HSE run on anatase TiO2 (I41/amd), N on O's site, charge +2, spin 1/2, about Cs symmetry, nucleus: N with 1 O at 1.37 Å and 3 Ti at 1.97 to 2.69 Å, part of the defect and with the most spin (remark: this charge is never the stable one; the sign means little, as η is near 1) finished: ¹⁴N quadrupole coupling constant e²qQ/h = -4.78 MHz, nuclear quadrupole coupling asymmetry η = 1
r²SCAN on HSE06 geometries run on alpha-aluminum(III) oxide, vacancy-N pair (V_{O}–N_{O}), charge 0, spin 1/2, about C1 symmetry, nucleus: N with 4 Al at 1.83 to 1.88 Å, part of the defect, 4.12 Å from the atom with the most spin finished: ¹⁴N quadrupole coupling constant e²qQ/h = 1.33 MHz, net spin within the atom's Voronoi cell = 0.069 electrons
r²SCAN on HSE06 geometries run on wurtzite aluminium nitride, H-vacancy pair (H_{i}–V_{Al}), charge 0, spin 1, about Cs symmetry, nucleus: N with 3 Al at 1.83 to 1.84 Å, 3.35 Å from the atom with the most spin finished: ¹⁴N quadrupole coupling constant e²qQ/h = 1.79 MHz, net spin within the atom's Voronoi cell = 0.283 electrons
HSE run on cubic diindium trioxide, N-Ge pair (N_{O}–Ge_{In}), charge +3, spin 1/2, on the In site with 6 O at a mean 2.19 Å, about C1 symmetry, nucleus: N with 1 O at 1.35 Å and 1 Ge at 1.87 Å, part of the defect and with the most spin (remark: the sign means little, as η is near 1) finished: ¹⁴N quadrupole coupling constant e²qQ/h = -4.07 MHz, nuclear quadrupole coupling asymmetry η = 0.91